LDA gives a (001)-oriented B20 NiSi surface (P213, no. 198) (11.2-Å-thick slab) an electronic density of states near the Fermi level (within about 0.2 eV) of 0.345 states/eV per atom. PBEsol predicts that a (100)-oriented rutile IrO2 surface (11.2-Å-thick slab) has an electronic density of states near the Fermi level (within about 0.2 eV) of 0.800 states/eV per atom. PBEsol predicts that a (001)-oriented Te surface (Pm-3m, no. 221) (12.8-Å-thick slab) has an electronic density of states near the Fermi level (within about 0.2 eV) of 0.558 states/eV per atom. PBEsol gives a (100)-oriented HfMoN2 surface (Pnnm, no. 58) (7.5-Å-thick slab) an electronic density of states near the Fermi level (within about 0.2 eV) of 0.701 states/eV per atom.